Computed values

| Crystal | System | Functional | Remark | ⁶⁷Zn NMR quadrupolar coupling parameter C_Q [MHz] | EFG tensor asymmetry |
|---|---|---|---|---|---|
| amorphous InGaZnO4 with a low mass density of 5.24 g cm⁻³ | Zn atom (bonded to 4 O at 1.88 to 2.36 Å), melt-quench model no. 3, without defects | r²SCAN | such values missed their lab check; a learned potential made the glass | 33.3 | 0.45 |